Calculated properties

formula & symmetry & method & remark & surface energy per unit area [J/m2] \\
\hline
Ti$_2$Ge$_3$Si (001) & C222$_1$ & r2SCAN & - & 1.7 \\
LiNbSeS (0001) & P6$_3$mc & r2SCAN+rVV10 & may be polar & 1.2 \\